Computed values

| Crystal | Theory | Remark | Reaction barrier referenced to the separately adsorbed reactants [eV] |
|---|---|---|---|
| the reaction CCCHO* + O* → CCCO* + OH* on Ru(10-15) | rev-vdW-DF2 | this method missed its lab check | 1.67 |
| the reaction MoCp2Cl2* + Al(CH3)2* → MoCp2Cl* + Al(CH3)2Cl* on Mo(110) | r2SCAN+rVV10//rev-vdW-DF2 | the same calculation in rev-vdW-DF2 missed its lab check; only an estimate, as no saddle converged | 1.13 |